DFT results

1. Mn6AlIn (Pm-3): r²SCAN electronic DOS in a window of about ±0.2 eV centered on the Fermi energy 1.034 states/eV per atom, spin polarization near the Fermi level -16.62 %, largest on-site spin moment 2.811 μB
2. hexagonal close-packed La, -1.2% uniaxial strain along [11-20]: GGA-PBEsol electronic DOS in a window of about ±0.2 eV centered on the Fermi energy 1.815 states/eV per atom, average electron speed at the Fermi level 3.634 10⁵ m/s, strain energy 0.373 meV per atom, uniaxial tensile stress (negative in compression) -0.372 GPa